DFT results

With r²SCAN, we obtain for MgHf3Mo (space group P4/mmm) a theoretical density of 10.53 g/cc, an E_hull (compound itself excluded from the hull) of 105 meV atom⁻¹, an atomisation energy per atom of 5.23 eV per atom and a DOS at the Fermi level of 1.18 per eV per atom.